formula, symmetry, case, functional, remark, result
4H-carborundum, "P63mc, hexagonal", "complex formed by substitutional As on the Si site and H at an interstitial site (As(Si)–H(i)), at the k site of the Si sublattice, magnetization 0 μB (charge state +2) and 1 μB (charge state +1), metastable geometry in charge state +2", HISS, one charge is never the lowest (negative U); the pair isn't bound at some charges, ΔQ (+2/+1) 2.74 amu^½ Å; maximum displacement of any atom between the q = +2 and q = +1 geometries 1.89 Å
bixbyite yttrium sesquioxide, -, "substitutional N on the O site (N(O)), μ_tot(q = +2) = 1 μB, μ_tot(q = +1) = 0 μB", HISS, one charge is never the lowest (negative U); the spin is unsure, ΔQ (+2/+1) 2.24 amu^½ Å; maximum displacement of any atom between the q = +2 and q = +1 geometries 0.11 Å
gallium mononitride, -, "complex formed by H at an interstitial site and a native N interstitial (H(i)–N(i)), μ_tot(q = +2) = 0 μB, μ_tot(q = +1) = 1 μB", DD-r2SCAN, the pair isn't bound at some charges, ΔQ (+2/+1) 2.51 amu^½ Å; maximum displacement of any atom between the q = +2 and q = +1 geometries 0.22 Å
α-aluminum(III) oxide, "R-3c, rhombohedral", "substitutional Hg on the Al site (Hg(Al)), μ_tot(q = -1) = 0 μB, μ_tot(q = -2) = 1 μB", DD-r2SCAN, -, ΔQ (-1/-2) 2.17 amu^½ Å; maximum displacement of any atom between the q = -1 and q = -2 geometries 0.13 Å
indium gallium zinc oxide, "P2/m, monoclinic", "complex formed by substitutional W on the In site and a Zn-on-Ga antisite defect (W(In)–Zn(Ga)), cations ordered, In site, first shell of 6 O with mean distance 2.19 Å, m_tot = 0 μB at q = +2 and 1 μB at q = +1", r²SCAN, -, ΔQ (+2/+1) 7.43 amu^½ Å; maximum displacement of any atom between the q = +2 and q = +1 geometries 0.54 Å
elemental silicon, -, "complex formed by a substitutional Al dopant and a substitutional Sn dopant (Al(Si)–Sn(Si)), μ_tot(q = 0) = 1 μB, μ_tot(q = -1) = 0 μB", HISS, the pair isn't bound at some charges, ΔQ (0/-1) 1.47 amu^½ Å; maximum displacement of any atom between the q = 0 and q = -1 geometries 0.09 Å
monoclinic zirconium(IV) oxide, "P21/c, monoclinic", "substitutional Se on the O site (Se(O)), oxygen site having 3 zirconium neighbours, mean distance 2.09 Å, excess of spin-up over spin-down worth 0 μB at charge +4 and 1 μB at charge +3, charge +4 relaxed to a metastable form", DD-r2SCAN, it has rearranged away from the named sites; one charge is never the lowest (negative U), ΔQ (+4/+3) 4.74 amu^½ Å; maximum displacement of any atom between the q = +4 and q = +3 geometries 0.48 Å